amorphous HfO2 on amorphous InGaZn4O7, Ga atom (bonded to 3 O at 1.86 to 1.92 Å and 1 N at 1.87 Å; bonded to the added N; 0.6 Å into the amorphous InGaZn4O7 from the interface) at an O vacancy with added N (charge -1; 0.9 Å into the amorphous InGaZn4O7 from the interface) in a stack
functional: DFT-HSE06
remark: one small model of the interface
q_IAO(Ga) in the ground state: 0.83 e

gaseous Sn(NMe2)3, name: tris(dimethylamido)tin
functional: binary-encounter-Bethe (BEB) theory on G0W0 levels//ωB97X-D3(BJ)
remark: not checked against measurements
electron energy at the peak of the ionisation cross section: 70 eV